{"compound": "Yb2Pt", "space_group": "Pnma", "method": "r2SCAN", "reflectance at a wavelength of 450 nm [%]": 55, "reflectance at a wavelength of 550 nm [%]": 60, "reflectance at a wavelength of 633 nm [%]": 56, "reflectance at a wavelength of 650 nm [%]": 56}
{"compound": "Cl4LiTi", "space_group": "P2/m", "method": "r2SCAN+U+rVV10", "shortest Ti–Cl bond length [Å]": 2.37, "shortest Li–Cl bond length [Å]": 2.52}
{"compound": "Bi2CeCs2S6", "space_group": "C2/m", "method": "r2SCAN+rVV10 shifted to the HSE06 gap", "calculated absorption onset relative to the band gap [eV]": 0.42, "E_onset (direct absorption, α = 10/μm) [eV]": 2.98, "direct-transition absorption coefficient α(589 nm) [per μm]": 0.00, "ideal solar cell efficiency η (thickness L = 0.5 μm, direct absorption) [%]": 12.1}
{"compound": "Fe2Ni5Pt4", "space_group": "C2/m", "method": "r2SCAN", "μ_Fe [μ_B]": 3.28}
{"compound": "CO7SiYb2", "space_group": "P-1", "method": "r2SCAN", "calculated bandgap energy [eV]": 0.62}
{"compound": "HLi2SbSr", "space_group": "Cmcm", "method": "r2SCAN", "atomic volume [Å^3/atom]": 20.1}
{"compound": "Au3V", "space_group": "P4/nmm", "method": "r2SCAN", "net spin moment [μ_B/atom]": 0.00}
{"compound": "CaRh2Sn2", "space_group": "P4/nmm", "method": "r2SCAN", "B0 [GPa]": 106}
{"compound": "Au2Ge4Rh2Sr3", "space_group": "Immm", "method": "r2SCAN", "mean net atomic charge of Sr from Bader analysis [e]": 1.42, "mean net atomic charge of Rh from Bader analysis [e]": -0.62, "mean net atomic charge of Au from Bader analysis [e]": -1.03, "mean net atomic charge of Ge from Bader analysis [e]": -0.24}
{"compound": "Ba3Ca2N6Si2", "space_group": "C2/c", "method": "r2SCAN shifted to the HSE06 gap", "refractive index at 589 nm normal to the ab plane": 2.35, "refractive index at 589 nm for light polarized along b": 2.39, "refractive index na at 589 nm": 2.41}
{"compound": "ZrWO4", "space_group": "I41/amd", "method": "r2SCAN+U", "magnetization [T]": 0.37}
{"compound": "La8AsP3Te4", "space_group": "R-3m", "method": "r2SCAN+rVV10", "ωp [eV]": 3.29, "root-mean-square Fermi velocity [×10⁵ m/s]": 5.34, "product of resistivity and mean free path [×10⁻¹⁶ Ω m²]": 25.4, "lowest Drude plasma frequency [eV]": 2.62, "largest principal value of ωp [eV]": 3.57, "ρ0λ along the best axis [×10⁻¹⁶ Ω m²]": 21.7}